Simulation summary

ZrCuInGa [Pmmm]
functional: DFT (r2SCAN)
Bader partial charge averaged over Zr sites: 1.32 e
Bader partial charge averaged over Cu sites: -0.50 e
Bader partial charge averaged over In sites: -0.21 e
Bader partial charge averaged over Ga sites: -0.61 e

Ca2MnP2 [Ibam]
functional: r2SCAN + spin-orbit coupling
anisotropy constant K: 0.030 MJ/m³
magnetocrystalline anisotropy energy: 0.021 meV per magnetic atom

Nb3BP [Cmcm]
functional: DFT (r2SCAN)
electron occupation of the 4d subshell per niobium atom: 4.2
occupied Nb 4d band center relative to the Fermi level: -2.98 eV
electron occupation of the 2p subshell per boron atom: 2.4
occupied B 2p band center relative to the Fermi level: -3.25 eV
electron occupation of the 3p subshell per phosphorus atom: 3.5
occupied P 3p band center relative to the Fermi level: -4.93 eV

TaNbGe [Pnma]
functional: DFT (r2SCAN)
mean Bader atomic volume of tantalum: 16.4 Å3
mean Bader atomic volume of niobium: 16.1 Å3
mean Bader atomic volume of germanium: 18.6 Å3

Sc3Ge2S [Immm]
functional: DFT (r2SCAN)
Bader partial charge averaged over Sc sites: 1.60 e
Bader partial charge averaged over Ge sites: -1.65 e
Bader partial charge averaged over S sites: -1.49 e

Ca4Ni4Ga [C2/m]
functional: DFT (r2SCAN)
V/N: 20.2 Å^3/atom

SrAu5Ga [I-4m2]
functional: DFT (r2SCAN)
mean Bader atomic volume of strontium: 17.0 Å3
mean Bader atomic volume of gold: 21.5 Å3
mean Bader atomic volume of gallium: 14.3 Å3

CaTiV(PO4)3 [Cc]
functional: r2SCAN+U
mean Bader atomic volume of calcium: 13.2 Å3
mean Bader atomic volume of titanium: 6.9 Å3
mean Bader atomic volume of vanadium: 7.8 Å3
mean Bader atomic volume of phosphorus: 2.8 Å3
mean Bader atomic volume of oxygen: 15.9 Å3

MgSO4·11H2O [P-1]
functional: r2SCAN+rVV10
electron occupation of the 1s subshell per hydrogen atom: 0.4
occupied H 1s band center relative to the valence band maximum: -6.27 eV
electron occupation of the 3p subshell per sulfur atom: 1.2
occupied S 3p band center relative to the valence band maximum: -5.63 eV
electron occupation of the 2p subshell per oxygen atom: 5.0
occupied O 2p band center relative to the valence band maximum: -2.96 eV

Ti6C5F [C2/m]
functional: DFT (r2SCAN)
bare intraband plasma frequency ħω_p: 4.00 eV
minimum unscreened plasma energy over polarizations: 3.69 eV
lowest bulk plasmon energy: 11.35 eV
solar absorptance αs (opaque): 54 %
visible light transmittance of a 10 nm film: 38 %
hyperbolic spectral bandwidth Δ(ħω): 0.00 eV

Mg3Pd2PtIn3 [P-62m]
functional: DFT (r2SCAN)
ε″ (interband, 3 eV): 9.3
ε″ (interband, 5 eV): 6.4

YPt6Ge [P4/mmm]
functional: DFT (r2SCAN)
volume-normalized absorption cross section of a small nanosphere in water (400–700 nm): 10 μm²/μm³
volume-normalized absorption cross section of a small nanosphere in water (700–1350 nm): 3.3 μm²/μm³

CrO [Cccm]
functional: r2SCAN+U
E_hull: 79 meV/atom
density: 4.80 g/cc

Rb3Ce2YS6 [C2/m]
functional: r2SCAN+rVV10
ΔEf: -2.14 eV atom⁻¹

TlGaSnSe3 [Cmcm]
functional: r2SCAN+rVV10
density of states at the Fermi energy including spin-orbit interaction: 0.009 per eV per atom

Sc6AsS5 [C2/m]
functional: DFT (r2SCAN)
Sc-3d N(EF) per eV per Sc atom: 0.86
As-4s N(EF) per eV per As atom: 0.004
As-4p N(EF) per eV per As atom: 0.099
S-3p N(EF) per eV per S atom: 0.063

Mg3(AsO4)2 [P21/c]
functional: DFT (r2SCAN)
electron DOS mass mde: 0.46 m_e
effective density of states at the conduction band edge at 300 K: 7.9e+18 cm^-3
gap to the next-higher conduction band: 1.75 eV
hole effective mass: 8.9 m_e
hole DOS mass mdh: 20 m_e
effective valence band density of states (300 K): 2.2e+21 cm^-3

KGaH2 [Cmcm]
functional: DFT (r2SCAN)
mean Bader atomic volume of potassium: 22.4 Å3
mean Bader atomic volume of gallium: 23.3 Å3
mean Bader atomic volume of hydrogen: 13.1 Å3

perovskite-type HoRh3B
functional: DFT (r2SCAN)
ε″ (interband, 0.5 eV): 18
ε″ (interband, 0.75 eV): 13
ε″ (interband, 1 eV): 12
ε″ (interband, 1.25 eV): 17
ε″ (interband, 1.5 eV): 15
ε″ (interband, 2 eV): 27

ordered SrIn2.5Ga1.5 [P-4m2]
functional: DFT (r2SCAN)
bare intraband plasma frequency ħω_p: 3.76 eV
minimum unscreened plasma energy over polarizations: 2.04 eV
lowest bulk plasmon energy: 11.51 eV
localised surface plasmon Q factor (−ε1/ε2) for 633 nm light: 0.07
solar absorptance αs (opaque): 36 %
visible light transmittance of a 10 nm film: 16 %

Rb4La3USe8 [R-3m]
functional: r2SCAN+rVV10
electron effective mass: 0.70 m_e

Ba2IrPd3Sn4 [P-4m2]
functional: DFT (r2SCAN)
ε″ (interband, 0.5 eV): 55
ε″ (interband, 0.75 eV): 51
ε″ (interband, 1 eV): 33
ε″ (interband, 1.25 eV): 27
ε″ (interband, 1.5 eV): 19
ε″ (interband, 2 eV): 11

CoRh5 [P2/m]
functional: DFT (r2SCAN)
nearest-neighbour Co–Rh distance: 2.62 angstrom
Rh–Rh nearest-neighbor distance: 2.64 angstrom

CsHBrCl [Ima2]
functional: hybrid DFT (HSE06)
theoretical energy band gap: 5.86 eV